First-principles data

With DD-PBE0 on HSE06 geometries, we obtain for interstitial C in 4H-SiC [P63mc] (4H polytype, charge 0, spin 1, about Cs symmetry) (remark: such values missed their lab check; not corrected for spin contamination; values under 150 MHz may be the supercell's) a spin-spin contribution to the zero-field splitting D of 2276 MHz and an absolute value of the rhombic ZFS parameter E (spin-spin part) of 70 MHz. Calculations on the V_C–Hᵢ pair in cubic diamond (C) (charge 0, spin 3/2, about C3v symmetry) with HSE (remark: such values missed their lab check; a state with opposed spins is lower; not HSE06's ground state; not corrected for spin contamination) yield a spin-spin contribution to the zero-field splitting D of 2001 MHz and an absolute value of the rhombic ZFS parameter E (spin-spin part) of 0.00 MHz.